DFT results

According to DFT (PBE), Os₂B₃C (Pmn2₁) (at 12 GPa) has a longest center-to-vertex distance in the B coordination polyhedron of 1.869 Å and a ΔV/V0 of -3.526 %.